Computed values

At the DFT-r2SCAN level, Y3Zn2Al (space group #164) shows an unscreened Drude plasma energy of 3.17 eV, a minimum principal-axis bare plasma energy ħω_p,min of 3.10 eV, a lowest plasmon energy of 12.94 eV, a solar absorptance of an opaque sample of 47 %, a VLT (10 nm film) of 21 % and a spectral width of the indefinite-permittivity range of 0.00 eV.
At the DFT-r2SCAN level, TiTaIn2 (space group #123) shows an unscreened Drude plasma energy of 3.51 eV, a minimum principal-axis bare plasma energy ħω_p,min of 2.69 eV, a lowest plasmon energy of 14.64 eV, a solar absorptance of an opaque sample of 46 %, a VLT (10 nm film) of 26 % and a spectral width of the indefinite-permittivity range of 0.00 eV.
According to DFT-r2SCAN, Zr8O3N2 (space group #12) has an unscreened Drude plasma energy of 1.75 eV, a minimum principal-axis bare plasma energy ħω_p,min of 1.50 eV, a lowest plasmon energy of 14.58 eV, a solar absorptance of an opaque sample of 50 %, a VLT (10 nm film) of 28 % and a spectral width of the indefinite-permittivity range of 0.00 eV.
According to DFT-r2SCAN, Ba2Ni3Ge2 (space group #51) has an unscreened Drude plasma energy of 2.42 eV, a minimum principal-axis bare plasma energy ħω_p,min of 1.29 eV, a lowest plasmon energy of 11.00 eV, a Q_LSP (−ε′/ε″) at 633 nm of 0.12, a solar absorptance of an opaque sample of 47 % and a VLT (10 nm film) of 34 %.
At the DFT-r2SCAN level, InGa5Sn4 (space group #123) shows an unscreened Drude plasma energy of 10.37 eV, a minimum principal-axis bare plasma energy ħω_p,min of 10.23 eV, a lowest plasmon energy of 13.21 eV, a Q_LSP (−ε′/ε″) at 633 nm of 2.1, a solar absorptance of an opaque sample of 9 % and a VLT (10 nm film) of 11 %.
According to DFT-r2SCAN, Ba2NiRhGa6 (space group #166) has an unscreened Drude plasma energy of 2.30 eV, a minimum principal-axis bare plasma energy ħω_p,min of 2.21 eV, a lowest plasmon energy of 12.07 eV, a solar absorptance of an opaque sample of 42 %, a VLT (10 nm film) of 20 % and a spectral width of the indefinite-permittivity range of 0.00 eV.
According to DFT-r2SCAN, Ag2InAl (space group #12) has an unscreened Drude plasma energy of 8.14 eV, a minimum principal-axis bare plasma energy ħω_p,min of 6.87 eV, a lowest plasmon energy of 9.92 eV, a Q_LSP (−ε′/ε″) at 633 nm of 1.0, a solar absorptance of an opaque sample of 20 % and a VLT (10 nm film) of 21 %.
According to DFT-r2SCAN, ScCu5Sn2 (space group #123) has an unscreened Drude plasma energy of 4.83 eV, a minimum principal-axis bare plasma energy ħω_p,min of 4.50 eV, a lowest plasmon energy of 13.76 eV, a Q_LSP (−ε′/ε″) at 633 nm of 0.40, a solar absorptance of an opaque sample of 37 % and a VLT (10 nm film) of 21 %.
According to DFT-r2SCAN, PdAu3Zn2 (space group #12) has an unscreened Drude plasma energy of 6.73 eV, a minimum principal-axis bare plasma energy ħω_p,min of 6.50 eV, a Q_LSP (−ε′/ε″) at 633 nm of 1.2, a solar absorptance of an opaque sample of 25 %, a VLT (10 nm film) of 36 % and a spectral width of the indefinite-permittivity range of 0.00 eV.
According to DFT-r2SCAN, LaRh3Ga2 (space group #191) has an unscreened Drude plasma energy of 5.34 eV, a minimum principal-axis bare plasma energy ħω_p,min of 3.39 eV, a lowest plasmon energy of 7.40 eV, a Q_LSP (−ε′/ε″) at 633 nm of 0.03, a solar absorptance of an opaque sample of 38 % and a VLT (10 nm film) of 26 %.
According to r2SCAN+rVV10, Ca2CeN2 (space group #166) has an unscreened Drude plasma energy of 2.49 eV, a minimum principal-axis bare plasma energy ħω_p,min of 0.84 eV, a lowest plasmon energy of 10.12 eV, a solar absorptance of an opaque sample of 70 %, a VLT (10 nm film) of 65 % and a spectral width of the indefinite-permittivity range of 0.55 eV.
According to DFT-r2SCAN, ZrFe4In (space group F-43m) has an unscreened Drude plasma energy of 2.79 eV, a lowest plasmon energy of 14.94 eV, a solar absorptance of an opaque sample of 41 %, a VLT (10 nm film) of 23 % and an average interband ε₂ between 800 and 2500 nm of 51.
According to DFT-r2SCAN, Ca6Zn5In (space group #65) has an unscreened Drude plasma energy of 4.80 eV, a minimum principal-axis bare plasma energy ħω_p,min of 4.49 eV, a lowest plasmon energy of 11.47 eV, a Q_LSP (−ε′/ε″) at 633 nm of 0.24, a solar absorptance of an opaque sample of 31 % and a VLT (10 nm film) of 35 %.
According to DFT-r2SCAN, Ca5Pt2Sn (space group #140) has an unscreened Drude plasma energy of 2.30 eV, a minimum principal-axis bare plasma energy ħω_p,min of 1.98 eV, a lowest plasmon energy of 10.89 eV, a Q_LSP (−ε′/ε″) at 633 nm of 0.09, a solar absorptance of an opaque sample of 50 % and a VLT (10 nm film) of 34 %.
At the DFT-r2SCAN level, YRh2Pd3 (space group #65) shows an unscreened Drude plasma energy of 5.12 eV, a minimum principal-axis bare plasma energy ħω_p,min of 4.18 eV, a lowest plasmon energy of 8.75 eV, a Q_LSP (−ε′/ε″) at 633 nm of 0.48, a solar absorptance of an opaque sample of 31 % and a VLT (10 nm film) of 21 %.
According to r2SCAN+rVV10, Cs3PtP2 (space group C2/c) has an unscreened Drude plasma energy of 1.56 eV, a minimum principal-axis bare plasma energy ħω_p,min of 0.35 eV, a lowest plasmon energy of 1.03 eV, a width of the transparent region above the plasmon frequency of 0.00 eV, a solar absorptance of an opaque sample of 73 % and a VLT (10 nm film) of 60 %.